mercury cadmium selenide (HgCdSe2) (P3m1) was studied in HSE06+SOC, where its undoped Seebeck coefficient α at room temperature (scattering rate ∝ DOS) equals -771 uV/K, its undoped Seebeck coefficient α at 600 K (scattering rate ∝ DOS) equals -365 uV/K and its undoped Seebeck coefficient α at 900 K (scattering rate ∝ DOS) equals -234 uV/K. Within HSE06+SOC, silver copper vanadium selenide (AgCu2VSe4) (P-42m) is found to have an undoped Seebeck coefficient α at 900 K (scattering rate ∝ DOS) of 892 uV/K. Within HSE06+SOC, bismuth telluride (Bi8Te9) (R-3m) is found to have an undoped Seebeck coefficient α at room temperature (scattering rate ∝ DOS) of 8 uV/K. Within HSE06+SOC, Ca5Te4Se (Immm) is found to have an undoped Seebeck coefficient α at 900 K (scattering rate ∝ DOS) of 65 uV/K. cadmium palladium oxide (CdPd3O4) (Pm-3n) was studied in HSE06+SOC, where its undoped Seebeck coefficient α at room temperature (scattering rate ∝ DOS) equals -453 uV/K, its undoped Seebeck coefficient α at 600 K (scattering rate ∝ DOS) equals -287 uV/K and its undoped Seebeck coefficient α at 900 K (scattering rate ∝ DOS) equals -213 uV/K. barium antimonide (BaSb2) (P2_1/m) was studied in r2SCAN+SOC (remark: The undoped crystal's own electrons and holes change the coefficient by 10 μV/K or more up to 10²⁰ per cm³ at 300 K, up to 10²⁰ at 600 K and up to 10²⁰ at 900 K, and the second set's often at heavier doping and lower temperature too. Those values, of which some even have their sign reversed, hang on the overlap, and on giving electrons and holes the same relaxation time. r2SCAN can close a real gap), where its undoped Seebeck coefficient α at room temperature (scattering rate ∝ DOS) equals 18 uV/K. gold indium sulfide (AuInS2) (P6_3/mmc) was studied in HSE06+SOC, where its undoped Seebeck coefficient α at 900 K (scattering rate ∝ DOS) equals -963 uV/K. Within r2SCAN+SOC, CuY3GeS7 (P6_3) is found to have an undoped Seebeck coefficient α at 900 K (scattering rate ∝ DOS) of -768 uV/K. silver indium aluminum oxide (Ag2InAlO4) (P-3m1) was studied in r2SCAN+SOC (remark: The undoped crystal's own electrons and holes change the coefficient by 10 μV/K or more up to 10¹⁸ per cm³ at 900 K, and the second set's often at heavier doping and lower temperature too. Those values hang on the gap, and on giving electrons and holes the same relaxation time. r2SCAN usually makes a gap too narrow. HSE06 gives these bands a gap of 2.03 eV), where its undoped Seebeck coefficient α at 600 K (scattering rate ∝ DOS) equals -898 uV/K. Within r2SCAN+SOC, Ba2MgBiSb (Cmc21) (remark: The undoped crystal's own electrons and holes change the coefficient by 10 μV/K or more up to 10¹⁸ per cm³ at 900 K, and the second set's often at heavier doping and lower temperature too. Those values hang on the gap, and on giving electrons and holes the same relaxation time. r2SCAN usually makes a gap too narrow. HSE06 gives these bands a gap of 0.82 eV) is found to have an undoped Seebeck coefficient α at room temperature (scattering rate ∝ DOS) of -197 uV/K. Within HSE06+SOC, 4H-germanium is found to have an undoped Seebeck coefficient α at room temperature (scattering rate ∝ DOS) of -588 uV/K, an undoped Seebeck coefficient α at 600 K (scattering rate ∝ DOS) of -366 uV/K and an undoped Seebeck coefficient α at 900 K (scattering rate ∝ DOS) of -217 uV/K. Within r2SCAN+SOC, niobium palladium sulfide (Nb2PdS6) (C2/m) (remark: The undoped crystal's own electrons and holes change the coefficient by 10 μV/K or more up to 10²⁰ per cm³ at 300 K, up to 10²⁰ at 600 K and up to 10²¹ at 900 K, and the second set's often at heavier doping and lower temperature too. Those values, of which some even have their sign reversed, hang on the overlap, and on giving electrons and holes the same relaxation time. r2SCAN can close a real gap. HSE06 gives these bands a gap of 0.01 eV) is found to have an undoped Seebeck coefficient α at room temperature (scattering rate ∝ DOS) of 9 uV/K.